DFT results

1. antipolar Pbca phase of Hf0.5Zr0.5O2 with Y substituted on 6.25% of the cation sites and 1.56% of the O sites vacant for charge compensation, epitaxially strained to the (001) plane of the polar phase at +3% biaxial strain, in its own lowest-energy orientation, single Hf15Zr15Y2O63 SQS: HSE06 on r2SCAN+rVV10 geometries (remark: not checked against measurements) top of the occupied states relative to that of the polar orthorhombic Pca2_1 film, anion-aligned -0.01 eV, CBM relative to the polar Pca21 film's CBM, anion-aligned 0.17 eV
2. tetragonal (P42/nmc) ZrO2 with Ba on 3.12% of the cation sites and compensating vacancies on 1.56% of the O sites, clamped to the polar phase's (001) plane at 0% biaxial strain, in its own lowest orientation, one quasi-random Zr31BaO63 cell: HSE06 on r2SCAN+rVV10 geometries (remark: not checked against measurements) top of the occupied states relative to that of the polar orthorhombic Pca2_1 film, anion-aligned -0.05 eV, CBM relative to the polar Pca21 film's CBM, anion-aligned 0.26 eV
3. tetragonal (P42/nmc) HfO2 with Ca on 3.12% of the cation sites and compensating vacancies on 1.56% of the O sites, clamped to the polar phase's (111) plane at -3% biaxial strain, in its own lowest orientation, one quasi-random Hf31CaO63 cell: HSE06 on r2SCAN+rVV10 geometries (remark: not checked against measurements; the tetragonal cell is distorted, and is tetragonal only on average) top of the occupied states relative to that of the polar orthorhombic Pca2_1 film, anion-aligned -0.05 eV, CBM relative to the polar Pca21 film's CBM, anion-aligned 0.21 eV
4. Al-doped m-HfO2 (P21/c), 6.25 cat% Al, with 1.56% compensating O vacancies, epitaxially strained to the (001) plane of the polar phase at -3% biaxial strain, in its own lowest-energy orientation, single Hf30Al2O63 SQS: HSE06 on r2SCAN+rVV10 geometries (remark: not checked against measurements) top of the occupied states relative to that of the polar orthorhombic Pca2_1 film, anion-aligned -0.05 eV, CBM relative to the polar Pca21 film's CBM, anion-aligned -0.12 eV
5. ZrO2 + 6.25 at.% Ti (cation basis), orthorhombic Pbca, antipolar, epitaxially strained to the (001) plane of the polar phase at +2% biaxial strain, in its own lowest-energy orientation, single Zr30Ti2O64 SQS: HSE06 on r2SCAN+rVV10 geometries (remark: not checked against measurements) top of the occupied states relative to that of the polar orthorhombic Pca2_1 film, anion-aligned -0.09 eV, CBM relative to the polar Pca21 film's CBM, anion-aligned -0.25 eV
6. tetragonal (P42/nmc) HfO2 with Mg on 3.12% of the cation sites and compensating vacancies on 1.56% of the O sites, clamped to the polar phase's (111) plane at -2% biaxial strain, in its own lowest orientation, one quasi-random Hf31MgO63 cell: HSE06 on r2SCAN+rVV10 geometries (remark: not checked against measurements; the tetragonal cell is distorted, and is tetragonal only on average) top of the occupied states relative to that of the polar orthorhombic Pca2_1 film, anion-aligned -0.09 eV, CBM relative to the polar Pca21 film's CBM, anion-aligned 0.54 eV
7. tetragonal (P42/nmc) Hf0.5Zr0.5O2 doped with 6.25 at.% Ti (cation basis), epitaxially strained to the (001) plane of the polar phase at -3% biaxial strain, in its own lowest-energy orientation, single Hf15Zr15Ti2O64 SQS: HSE06 on r2SCAN+rVV10 geometries (remark: not checked against measurements) top of the occupied states relative to that of the polar orthorhombic Pca2_1 film, anion-aligned -0.14 eV, CBM relative to the polar Pca21 film's CBM, anion-aligned 0.32 eV
8. tetragonal (P42/nmc) HfO2 with Ba on 3.12% of the cation sites and compensating vacancies on 1.56% of the O sites, clamped to the polar phase's (001) plane at +1% biaxial strain, in its own lowest orientation, one quasi-random Hf31BaO63 cell: HSE06 on r2SCAN+rVV10 geometries (remark: not checked against measurements; the tetragonal cell is distorted, and is tetragonal only on average) top of the occupied states relative to that of the polar orthorhombic Pca2_1 film, anion-aligned -0.11 eV, CBM relative to the polar Pca21 film's CBM, anion-aligned 0.34 eV
9. tetragonal (P42/nmc) HfO2 doped with 6.25 at.% Ce (cation basis), epitaxially strained to the (111) plane of the polar phase at 0% biaxial strain, in its own lowest-energy orientation, single Hf30Ce2O64 SQS: HSE06 on r2SCAN+rVV10 geometries (remark: not checked against measurements) top of the occupied states relative to that of the polar orthorhombic Pca2_1 film, anion-aligned -0.19 eV, CBM relative to the polar Pca21 film's CBM, anion-aligned 0.07 eV
10. P42/nmc-phase HfO2 (tetragonal), on a (011) polar-phase template at 0% epitaxial strain, each phase in its own minimum-energy orientation: HSE06 on r2SCAN+rVV10 geometries (remark: not checked against measurements) top of the occupied states relative to that of the polar orthorhombic Pca2_1 film, anion-aligned -0.14 eV, CBM relative to the polar Pca21 film's CBM, anion-aligned 0.07 eV
11. ZrO2 + 6.25 at.% Ce (cation basis), orthorhombic Pbca, antipolar, epitaxially strained to the (111) plane of the polar phase at 0% biaxial strain, in its own lowest-energy orientation, single Zr30Ce2O64 SQS: HSE06 on r2SCAN+rVV10 geometries (remark: not checked against measurements) top of the occupied states relative to that of the polar orthorhombic Pca2_1 film, anion-aligned -0.11 eV, CBM relative to the polar Pca21 film's CBM, anion-aligned 0.02 eV
12. tetragonal (P42/nmc) HfO2 doped with 6.25 at.% Ti (cation basis), epitaxially strained to the (111) plane of the polar phase at -3% biaxial strain, in its own lowest-energy orientation, single Hf30Ti2O64 SQS: HSE06 on r2SCAN+rVV10 geometries (remark: not checked against measurements; the tetragonal cell is distorted, and is tetragonal only on average) top of the occupied states relative to that of the polar orthorhombic Pca2_1 film, anion-aligned -0.18 eV, CBM relative to the polar Pca21 film's CBM, anion-aligned 0.14 eV